## ordered Zr$_{0.25}$Ti$_{0.75}$O$_2$ [Cmmm, #65], -2.4% (010) biaxial strain, out-of-plane dimension fixed
GFN1-xTB (tight binding) results
remark: doubtful
mean electron mass: 1.45 m_e

## Ag3Cu3Bi2 [Pmm2]
PBE results
density of states within about 0.2 eV of the Fermi level: 0.386 states/eV per atom